Ga₄AsP₃ (P4̄3m)
functional: r2SCAN
mean longitudinal polar phonon: 46 meV

YCuSeS (P3m1)
functional: r2SCAN
vibrational free energy (50 K): 30 meV/atom
vibrational free energy (100 K): 25 meV/atom
vibrational free energy (200 K): 5 meV/atom
vibrational free energy (298 K): -26 meV/atom
vibrational free energy (600 K): -164 meV/atom
vibrational free energy (1000 K): -407 meV/atom

NaSr₃Be₃(BO₃)₃F₄ (R3m), electrons
functional: r²SCAN + SOC
Seebeck coefficient at 600 K (doping 1e+18 per cm³): -503 μV/K
Seebeck coefficient at 600 K (doping 1e+19 per cm³): -307 μV/K
Seebeck coefficient at 600 K (doping 1e+20 per cm³): -131 μV/K

KSbS₂ (C2/c), T/K = 300
functional: r²SCAN+rVV10
lattice thermal conductivity within one 100 nm grain (a): 1.6 W/(m K)
lattice thermal conductivity within one 100 nm grain (b): 1.0 W/(m K)
lattice thermal conductivity within one 100 nm grain (c): 1.8 W/(m K)

Zn₂MnSe₃ (Cc)
functional: r²SCAN and PBEsol+U
highest polar longitudinal frequency: 249 cm-1

AlCrS₃ (Pnma)
functional: r2SCAN
rms displacement along one axis at 298 K (Al): 0.097 Å
rms displacement along one axis at 298 K (Cr): 0.083 Å
rms displacement along one axis at 298 K (S): 0.092 Å

BaSrTeSe (R3m)
functional: HSE06
electronic permittivity: 5.04
refractive index: 2.25
birefringence: 0.000
reflectance below the gap: 0.147
electronic polarisability: 20.0 Å³ per formula unit

Ca₅Al₂Sb₆ (Pbam), electrons
functional: r²SCAN + SOC
remark: The undoped crystal's own electrons and holes change the coefficient by 10 μV/K or more up to 10¹⁹ per cm³ at 600 K and up to 10²⁰ at 900 K, and the second set's often at heavier doping and lower temperature too. Those values, of which some even have their sign reversed, hang on the gap, and on giving electrons and holes the same relaxation time. r2SCAN usually makes a gap too narrow. HSE06 gives these bands a gap of 0.55 eV
Seebeck coefficient at 300 K (doping 1e+18 per cm³): -478 μV/K
Seebeck coefficient at 300 K (doping 1e+19 per cm³): -285 μV/K
Seebeck coefficient at 300 K (doping 1e+20 per cm³): -104 μV/K
Seebeck coefficient at 300 K (doping 1e+21 per cm³): -12 μV/K